First-principles data

r2SCAN run on cubic Nb₃Rh [Pm-3n], +0.5% uniaxial strain parallel to [110] finished: density of states within about 0.2 eV of the Fermi level = 0.658 states/eV per atom, energy relative to the unstrained cell = 0.277 meV/atom, uniaxial stress, positive in tension = 1.063 GPa
r2SCAN run on orthorhombic ZrTi₂Pd₃Zn₆ [Imm2] finished: lowest optical phonon at the zone centre (negative if imaginary) = 39.34 cm⁻¹
r²SCAN+rVV10 run on rhombohedral CsKLiP [R3m] (remark: doubtful: it relaxed to a cell whose proportions differ from the given one's by over 8%) finished: volume = 33.8 Å³ per atom
r2SCAN run on monoclinic K₂CoF₂Br₂ [C2/m], (001)-plane biaxial strain: -1% (remark: doubtful: the cells may be in different spin or electronic states, so their differences needn't come from the stated change; without LO-TO splitting) finished: highest zone-center phonon frequency = 482 cm⁻¹